DFT results

Calculations on a random solid solution of Y2Mo0.25Ti1.75O7 [No. 227] with r2SCAN+U yield a mean abs. μ_spin in Mo spheres of 1.10 μ_B.